DFT results

formula	space group	case	method	result
TaTe₄	P4/mcc, #124	(110) slab, 9.4 Å film	GGA-PBEsol	work function 4.11 eV
B2 CoFe	Pm3̄m, #221	(110) slab, 11.9 Å film	GGA-PBEsol	E_surf 2.62 J/m2
FeIr₃	Pm3̄m, #221	-	PET-MAD-S 1.6 (machine-learned potential)	volume 13.3 Å^3/atom
YScInN₃	I4mm, #107	(110) slab, 7.0 Å film	GGA-PBEsol	E_surf 1.00 J/m2